At the PBEsol level, C49 zirconium disilicide ([100] axis strained by +2.25%, remaining dimensions unchanged) shows an elastic strain energy of 6.259 meV per atom and a uniaxial stress (tension positive) of 5.366 GPa. At the r2SCAN+D3(BJ) level, O1-nickel dioxide (+3.38% [11-20]/[1-100] shear strain) shows an elastic strain energy of 5.138 meV per atom and a τ of 5.006 GPa. At the MEAM (force field) level, B1 titanium carbide (uniaxial strain ∥ [110]: +1%) shows an elastic strain energy of 1.175 meV per atom and a uniaxial stress (tension positive) of 3.457 GPa. According to PET-OMat-S (machine-learned potential), Sr2RhCoSi2 (space group No. 115) (+3.6% biaxial strain parallel to (001), zero out-of-plane strain) has an elastic strain energy of 21.98 meV per atom and a mean in-plane stress σ_∥ (positive = tensile) of 3.535 GPa. At the PBEsol level, TaNb9 (space group No. 123) ((001) biaxial strain, ε = +1%) (remark: doubtful) shows an elastic strain energy of 2.117 meV per atom. At the SevenNet-0 (machine-learned potential) level, Cs2Hg2Br2I3Cl (space group No. 6) (uniaxial strain ∥ [001]: +0.8%) (remark: doubtful: it relaxed to a cell whose proportions differ from the given one's by over 8%) shows an elastic strain energy of 0.014 meV per atom and a uniaxial stress (tension positive) of 0.014 GPa. According to MACE-MPA-0+D3(BJ) (machine-learned potential), In2Al4As5Sb (space group P3m1) (-0.5% biaxial strain in the (0001) plane) has an elastic strain energy of 0.547 meV per atom and a mean in-plane stress σ_∥ (positive = tensile) of -0.694 GPa. According to PBEsol, SiC2N4 (space group Pn-3m) (+2% biaxial strain in the (001) plane) has an elastic strain energy of -0.185 meV per atom and a mean in-plane stress σ_∥ (positive = tensile) of -0.152 GPa. At the optB88-vdW level, cubic strontium titanate ((111) biaxial strain, ε = -1.2%) shows an elastic strain energy of 4.176 meV per atom and a mean in-plane stress σ_∥ (positive = tensile) of -4.648 GPa. According to SevenNet-l3i5 (machine-learned potential), Li2AuSb (space group No. 216) ([110] axis strained by +1.5%, remaining dimensions unchanged) has an elastic strain energy of 0.848 meV per atom and a uniaxial stress (tension positive) of 0.970 GPa. According to PBEsol, scandium tantalate (space group No. 4) (+1.5% [100]/[010] shear strain) has an elastic strain energy of 1.101 meV per atom and a τ of 2.185 GPa. At the MACE-MPA-0+D3(BJ) (machine-learned potential) level, body-centered cubic silver phosphate ((001) biaxial strain, ε = +0.75%) shows an elastic strain energy of 0.412 meV per atom and a mean in-plane stress σ_∥ (positive = tensile) of 0.633 GPa. According to rev-vdW-DF2, Sc6SeTe8 (space group P3m1) (+1% biaxial strain in the (0001) plane) has an elastic strain energy of 1.449 meV per atom and a mean in-plane stress σ_∥ (positive = tensile) of 0.838 GPa. At the PET-OMat-S (machine-learned potential) level, CoNi4Si10 (space group No. 12) (uniaxial strain ∥ [001]: -3%) shows an elastic strain energy of 6.119 meV per atom and a uniaxial stress (tension positive) of -5.116 GPa. At the r²SCAN level, SrAu2GeO4 (space group I222) (-3% uniaxial strain along [010], other dimensions held) shows an elastic strain energy of 6.457 meV per atom and a uniaxial stress (tension positive) of -3.938 GPa. According to CHGNet 0.3.0 (machine-learned potential), AgCO3 (space group No. 167) ((0001) biaxial strain, ε = +2%) has an elastic strain energy of 1.650 meV per atom and a mean in-plane stress σ_∥ (positive = tensile) of 1.332 GPa. At the MACE-MPA-0 (machine-learned potential) level, LaLuV2O8 (space group I-4m2) (-2.4% biaxial strain in the (100) plane, other dimensions held) shows an elastic strain energy of 18.84 meV per atom and a mean in-plane stress σ_∥ (positive = tensile) of -9.317 GPa. At the GFN1-xTB (tight binding) level, delta′-dititanium nitride ([001] axis strained by +2.4%, remaining dimensions unchanged) shows an elastic strain energy of 6.198 meV per atom and a uniaxial stress (tension positive) of 5.551 GPa. According to non-SCC DFTB (tight binding), coesite (silica) (space group No. 15) ((100) biaxial strain, ε = +2%) has an elastic strain energy of 5.626 meV per atom and a mean in-plane stress σ_∥ (positive = tensile) of 4.413 GPa. At the MACE-MPA-0 (machine-learned potential) level, Ti2Cr (space group No. 139) ((001) biaxial strain, ε = +3%) shows an elastic strain energy of 14.99 meV per atom and a mean in-plane stress σ_∥ (positive = tensile) of 5.093 GPa. According to PBEsol, RuIn3 (space group No. 136) (uniaxial strain ∥ [100]: +0.5%) has an elastic strain energy of 0.204 meV per atom and a uniaxial stress (tension positive) of 0.613 GPa. At the PBEsol level, In2AlPAs2 (space group No. 6) ([001] axis strained by +2%, remaining dimensions unchanged) shows an elastic strain energy of 3.758 meV per atom and a uniaxial stress (tension positive) of 2.367 GPa. At the PET-OMat-S (machine-learned potential) level, scheelite-type LuVO4 (space group I41/a) (+0.8% uniaxial strain along [100]) shows an elastic strain energy of 0.373 meV per atom and a uniaxial stress (tension positive) of 1.299 GPa. According to MACE-MPA-0 (machine-learned potential), CaFeNiSi2 (space group No. 119) ((001) biaxial strain, ε = -3%) has an elastic strain energy of 15.26 meV per atom and a mean in-plane stress σ_∥ (positive = tensile) of -5.393 GPa.